Calculated properties

DFT-r2SCAN run on Co5Al6 (Immm, No. 71), (100) facet, top layer Co5Al6, then Co5Al6 finished: vertical relaxation of surface aluminum (negative towards the centre of the slab) = 0.04 Å, vertical relaxation of surface cobalt (negative towards the centre of the slab) = -0.04 Å
r2SCAN+rVV10 with HSE06 band edges run on DyPSe3S (P-1, No. 2), interstitial H atom, Δμ at the growth limit of lowest defect ΔHf (remark: further charges may be stable) finished: defect formation energy at the valence band maximum (q = +1) = 0.11 eV, defect formation energy at the valence band maximum (q = 0) = 1.71 eV, defect formation energy at the valence band maximum (q = -1) = 3.19 eV
DFT-HSE06 run on chalcopyrite ZnSiAs2 (I-42d), O on As's site finished: (+/−) CTL above the VBM = 1.19 eV, (+/−) CTL below the CBM = 0.57 eV
DFT-r2SCAN run on Sr2CaReO6 (P21/c, No. 14), (10-1) facet, top layer O, then O finished: work function Φ = 3.20 eV
r2SCAN+rVV10 with HSE06 band edges run on ordered In0.875Ga0.125P (F-43m, No. 216), P antisite on the In site, 4a (0, 0, 0) (remark: further charges may be stable) finished: (2+/+) CTL above the VBM = 0.92 eV, (2+/+) CTL below the CBM = 0.49 eV, (+/0) CTL above the VBM = 1.16 eV, (+/0) CTL below the CBM = 0.25 eV
r2SCAN with HSE06 band edges run on Li3BS3 (Pnma), F on S's site, site 4c at 0.3 0.25 0.16 finished: (+/0) CTL above the VBM = 2.71 eV, (+/0) CTL below the CBM = 1.43 eV
r2SCAN+rVV10 run on Rb3SmP2S8 (P21), (001) surface, ending in Rb over S, from the bulk band edges (remark: 4f levels left out) finished: IP = 4.70 eV
DFT-r2SCAN run on CuAuAl4 (P4/mmm, No. 123), (001) facet, top layer half a plane of Au, then 2 Al finished: surface energy per unit area = 1.51 J/m^2